Simulation summary

compound  space group  case  method  remark  result
hexagonal La2O3  -  complex of substitutional Ge on the La site and substitutional F on the O site, charge +1, spin 1/2, on the O site with 6 La at a mean 2.73 Å, about Cs symmetry, nucleus: F with 5 La at 2.54 to 2.91 Å, part of the defect, 3.3 Å from the atom with the most spin  PBEsol on HSE06 geometries  this charge is never the stable one; in a test radical the isotropic part was over 25% off the all-electron value  a_iso(¹⁹F) 36.0 MHz; ¹⁹F dipolar hyperfine coupling T (A∥ = A_iso + 2T) 5.09 MHz
(001)-oriented polar orthorhombic HfO2 (space group Pca2_1) between short-circuited (110)-oriented tungsten electrodes  -  8 cation planes thick, bcc W strained to fit the film, abrupt single-domain model, polarization counted from cubic fluorite, with 1/2 H added for each outermost cation at its top interface, polarized away from the top interface  TASK on r2SCAN+rVV10 geometries  not checked against measurements  change in conduction band offset at the top electrode relative to the stoichiometric interface 0.17 eV
initially bare monoclinic HfO2(-111), after adding 10.7 HF per nm²  -  one impact of a neutral 25 eV Ar atom, incident along the normal, aimed at a point 0.1 Å from the highest Hf atom, on a line that passes 1.08 Å from F 1.5 Å above the top and 1.79 Å from F 0.9 Å above the top, slab at 0 K, at the moment of the greatest force on the projectile  PBEsol on r2SCAN geometries  not checked against measurements; one trajectory, not a mean  potential energy V (zero for the slab at rest with the projectile far away) 11.03 eV
α-cristobalite SiO2(101) surface with 4.9 single silanol groups per nm²  -  C atom (in C6H13O3V; bonded to H, O and 2 C) of the adsorbed product of the step O-VO(OiPr)2* + H → O-VO(OiPr)(OCMe2)* + H2 (earlier: VO(OiPr)3 binds at O-H and loses OiPr as iPrOH), coverage = 0.61/nm2  r2SCAN ΔSCF on r2SCAN+rVV10 geometries  not checked against measurements; the product may have lower forms  core-level C 1s binding-energy shift (relative to C bonded to H, O and 2 C in gaseous VO(OiPr)3) -0.45 eV; initial-state part of the C 1s shift (relative to C bonded to H, O and 2 C in gaseous VO(OiPr)3) 0.08 eV; final-state (screening) part of the C 1s shift (relative to C bonded to H, O and 2 C in gaseous VO(OiPr)3) -0.53 eV
RuAl  Pm-3m  randomly placed V atoms on Al sites, 2.8 per 100 lattice sites, or 6% of the Al sites  DFT-PBEsol  -  crystal density 8.14 g/cm3; volume change relative to the perfect crystal with the same number of lattice sites (uncertainty at least 0.5 percentage points) 0.0 %
melt-quenched amorphous InGaZnO4 (quench rate 3 K/ps)  -  O atom (bonded to 1 In, 1 Ga and 2 Zn; 3.57 Å from the defect) at interstitial H (charge +1; as a hydroxyl; nearest metals Ga at 2.4 Å, Zn at 2.5 Å, In at 2.9 Å, Zn at 3.0 Å and Ga at 3.3 Å)  HSE06 on r2SCAN geometries  such values missed their lab check; a learned potential made the glass  ¹⁷O quadrupole coupling C_Q (eQV_zz/h) 3.54 MHz
amorphous mixed oxide of indium, gallium and zinc in the atomic proportions 2:3:1  -  O atom (bonded to 3 Ga; to 1 In and 2 Ga without the defect; 2.69 Å from the defect) at an O vacancy with one H 6.0 Å away (charge -1; as H on metal; the missing O was bonded to 1 In and 2 Ga; the metals nearest to the vacant site are In at 2.0 Å, Zn at 2.3 Å, Ga at 2.5 Å, Ga at 3.0 Å and In at 3.1 Å)  DFT (r2SCAN)  not checked against measurements; a learned potential made the glass; it may ionize in a larger cell; metals trap two of the electrons, and in HSE06 such forms are almost never as stable as charge +1; without the cell's charged background, about 0.2 eV higher per unit of positive charge; with the core hole its sign may differ  initial-state chemical shift of the O 1s binding energy from its mean in the defect-free film 0.03 eV; ΔEB(O 1s, initial state) with respect to the same site in the defect-free cell -0.22 eV
amorphous mixed oxide of indium, gallium and zinc in the atomic proportions 3:2:1  -  O atom (bonded to 2 In and 1 Ga; 3.87 Å from the defect) at an O vacancy (charge 0; the missing O was bonded to 1 In and 2 Ga; nearest metals Ga at 1.5 Å, In at 1.9 Å, Ga at 2.2 Å, Ga at 3.4 Å and Ga at 3.5 Å)  DFT (r2SCAN)  such values missed their lab check; a learned potential made the glass  ¹⁷O quadrupole coupling C_Q (eQV_zz/h) 3.71 MHz; asymmetry parameter η of the electric field gradient tensor 0.33
antipolar o-HfO2 (Pbca) with 6.25% of cation sites occupied by La and 6.25% by P  -  σ = 0, single SQS configuration, Hf28La2P2O64  r2SCAN+rVV10  -  effective coordination number (ECN) of La 6.7; mean interatomic distance from La to its bonded neighbors 2.399 Å; effective coordination number (ECN) of Hf 6.5; mean interatomic distance from Hf to its bonded neighbors 2.125 Å; effective coordination number (ECN) of P 4.0; mean interatomic distance from P to its bonded neighbors 1.553 Å
3C-SiC (F-43m) with S on 3.12% of the Si sites (1.5×10²¹ cm⁻³)  -  periodic array of neutral dopants, at the undoped r2SCAN lattice, site symmetry 3m, no spin-orbit coupling  DFT (r2SCAN)  not checked against measurements  calculated mean in-gap impurity-band position ⟨EIB⟩ − E_VBM 1.27 eV; calculated lower edge of the impurity band (IB) in the bandgap relative to EV 0.90 eV; calculated upper edge of the in-gap impurity band relative to the VBM 1.41 eV; occupancy of the in-gap impurity band 100 %; S site-projected character of the impurity band (IB) within the bandgap 24 %; fraction of the in-gap impurity band localized on the nearest neighbors of S 37 %
amorphous oxide of Ga and Zn in the atomic ratio 1:1  -  O atom (neighbours Ga at 1.86 Å (which has 4 O), Ga at 1.86 Å (5 O), Zn at 2.21 Å (4 O), Zn at 2.27 Å (5 O); 2.61 Å from the defect) at an O vacancy (charge +2; the missing O was bonded to 2 Ga and 1 Zn; nearest metals Zn at 1.5 Å, Ga at 2.1 Å, Ga at 2.9 Å, Zn at 3.1 Å and Ga at 3.3 Å), 1 eV broadening applied, energy calibrant: measured ZnO peak  LAK with a full core hole on r2SCAN geometries  such values missed their lab check; a learned potential made the glass; includes a lasting rearrangement of the glass  X-ray absorption onset E_onset at the O K edge (0.25 Mb criterion) 532.21 eV; center of gravity of the O K-edge absorption from 528 to 548 eV 538.58 eV; O K-edge NEXAFS peak position (1st of 4) 535.1 eV; energy position of oxygen K-edge XANES peak 2 of 4 538.1 eV; hν at O K-edge XAS peak 3 of 4 540.4 eV; 4th peak energy in O K-XANES (of 4 peaks) 543.9 eV
hydroxylated anatase TiO2(001), with 4.7 terminal OH per nm²  -  surface Ti atom (bonded to 5 O, and to O of the adsorbate; 1.6 Å below the adsorbate-free surface's top heavy atom; Ti-O 1.85 to 2.04 Å, Ti-adsorbate O 2.01 Å) beside the adsorbed product of the step OH* + MeSO3H → O3SMe* + H2O, coverage 0.78 per nm²  HSE06 ΔSCF on r2SCAN+rVV10 geometries  its lab check passed, but had no case like this; the real surface's full reconstruction is left out; its calibration, in a metal, may not carry over; the product may have lower forms; less sure for a transition metal in a compound  EB(Ti 2p3/2) (adsorbate-free surface E_vac = 0, calibrated to one experimental line) 463.99 eV